Calculated properties

Calculations on AuNa2AsS4 [Pmn2_1, no. 31] with DFT-HSE06 yield a calculated band gap of 1.98 eV. Calculations on Cs4Li2PBi [Amm2, no. 38] with DD-RSH-CAM yield a calculated band gap of 1.49 eV. With rVV10, we obtain for C10H14O4Pt [P-1, no. 2] (at p = 3 GPa) a calculated band gap of 1.98 eV. With B1WC, we obtain for Y2ScInO6 [R-3, no. 148] a calculated band gap of 5.47 eV. With mBEEF, we obtain for C6H28N6S6Si2 [P-1, no. 2] a calculated band gap of 3.87 eV. Calculations on InB5P3Sb3 [P3m1, no. 156] with DFT-PBEsol yield a calculated band gap of 0.00 eV. With DFT-PBEsol, we obtain for Ba2CrNbO6 [Fm-3m, no. 225] (remark: not the ground state) a calculated band gap of 0.56 eV. Calculations on Y2GaInN4 [Cmmm, no. 65] (cell parameters taken from Y2ScInN4) with HLE17 (remark: doubtful: the gap is so narrow that the bands may be crossed or inverted) yield a calculated band gap of 0.06 eV. Calculations on Zr10CrW [P-1, no. 2] ((001) plane strained biaxially by -1.6%) with DFT-HSE06 yield a calculated band gap of 0.00 eV. With DD-PBE0, we obtain for SrSnO3 [Imma, no. 74] ([010] axis strained uniaxially by +2.4%) a calculated band gap of 3.81 eV. In experiments on unstrained SrSnO3 (perovskite, Pnma), the optical gap is 4.06 eV. With DFT-HSE06, we obtain for CaBi2O6 [P-31m, no. 162] ((10-10) plane strained biaxially by +0.5%) a calculated band gap of 2.75 eV. With DFT-PBEsol, we obtain for Hf4NbC4 [I4/m, no. 87] ((001) biaxial strain, ε∥ = -3%, ε⊥ = 0) a calculated band gap of 0.00 eV. Calculations on RhAl3 [P63/mmc] with WC yield a calculated band gap of 0.00 eV. Calculations on MoPtSi [Cmmm] with DFT-HSE06 yield a calculated band gap of 0.00 eV. Calculations on Ni3Ge4 [C2/m, no. 12] with mTASK yield a calculated band gap of 0.00 eV. Calculations on Zn4SSe2Te [P-4m2] with ωB97X yield a calculated band gap of 6.75 eV. Calculations on NiAgPd2Au2 [P3m1, no. 156] (cell parameters taken from NiAgPd2In2) with DFT-HSE06 yield a calculated band gap of 0.00 eV. Calculations on Fe5Co2Ni [Cmm2] (+2% uniaxial strain along [100], other dimensions held) with DFT-r2SCAN yield a calculated band gap of 0.00 eV. With DFT (LDA), we obtain for MoO2 [R3m, no. 160] a calculated band gap of 0.55 eV. Calculations on Ca4As2ClI [R-3m, no. 166] with BLYP yield a calculated band gap of 1.86 eV. Calculations on Pb3SnSeTe2S [Pmm2, no. 25] (Pmm2 chemical order, 62% hetero-pairs) with DFT-HSE06 yield a calculated band gap of 0.48 eV. With r2SCAN+rVV10, we obtain for ordered WSe1.5Te0.5 [P3m1, no. 156] a calculated band gap of 0.94 eV. Calculations on C38H22 [P2_1/c, no. 14] (at p = 1 GPa) with rVV10 yield a calculated band gap of 1.19 eV. With DFT-HSE06, we obtain for Ta4RhFe3 [P4/mmm, no. 123] (+1.5% [100]/[001] shear strain) a calculated band gap of 0.00 eV.